Calculated properties

Formula	Space group	System	Functional	Remark	Result
Al2GeSiO7	Cm	F substitutional on O (F_O) (site 5 of 5), F doping level: 14.3%	r2SCAN	-	average distance from the impurity site to its closest neighbour 1.601 angstrom; ΔV/V (per-atom volumes) 29.08 %
Mg2GeO4 (magnesium orthogermanate)	P-3m1	P substitutional on O (P_O) (site 1 of 2), substituted fraction x = 1/16	PBE	-	average distance from the impurity site to its closest neighbour 2.212 angstrom; ΔV/V (per-atom volumes) 5.758 %
ZnPS3	C2/m	Cl substituting for S (site 1 of 2), 1 in 18	rev-vdW-DF2	doubtful: a label or description may not fit the structure that was computed	average distance from the impurity site to its closest neighbour 2.493 angstrom
Cs2PtCl6 (cesium hexachloroplatinate)	Fm-3m	Te substitutional on Cl (Te_Cl), substituted fraction x = 1/24	PBE	-	average distance from the impurity site to its closest neighbour 2.635 angstrom; ΔV/V (per-atom volumes) 0.847 %